Formula, System, Functional, Remark, Initial-state O 1s binding-energy shift (relative to its element's mean in the defect-free film) [eV], Initial-state O 1s binding-energy shift (relative to the same atom without the defect) [eV]
non-crystalline InGaZnO4, "O atom (bonded to 1 In, 1 Ga and 1 Zn; to 1 In, 2 Ga and 1 Zn without the defect; 2.74 Å from the defect) at an O vacancy (charge +2; the missing O was bonded to 2 Ga and 1 Zn; nearest metals Zn at 1.9 Å, Ga at 2.1 Å, Ga at 2.7 Å, In at 3.6 Å and Ga at 3.8 Å)", r²SCAN, "not checked against measurements; a learned potential made the glass; includes a lasting rearrangement of the glass; without the cell's charged background, about 0.2 eV higher per unit of positive charge; with the core hole its sign may differ", -0.26, -0.59